DFT results

Compound, Symmetry, System, Theory, Remark, r2SCAN energy of NH3 fragments coadsorbed on neighboring sites [eV]
Ca6Zn2O, P21/c, (10-4) surface, r2SCAN, "on (10−4), N next to Ca, H to O", -0.24